crystal & space group & case & functional & remark & distance between Mn and its nearest neighbor S in the +2 charge state [Å] & distance between Mn and its nearest neighbor S in the +1 charge state [Å] & distance between Mn and its nearest neighbor S in the -1 charge state [Å] \\
\hline
Zn₄SeS₃ & P-43m & interstitial Mn, an ordered alloy & DD-RSH-CAM & this charge state isn't settled & 2.38 & 2.36 & 2.43 \\